compound  system  theory  remark  ground-state q_Bader(O) [e]  final-state Bader charge of O, including the core-hole charge [e]  full span of initial-state O 1s XPS shifts within the set of like atoms (highest − lowest) [eV]
a-SiO2 (4.1 OH/nm²)  surface O atom (bonded to H and Si, and to Ti of the adsorbate; donating an H bond to O; 0.4 Å below the adsorbate-free surface's top heavy atom; one of 2 alike) beside intact adsorbed TiI4, adsorption density 0.69 nm⁻²  r2SCAN on r2SCAN+rVV10 geometries  one small patch, and a learned potential made the glass; the surface is metastable, as it has a lower form  -1.53  -0.92  0.11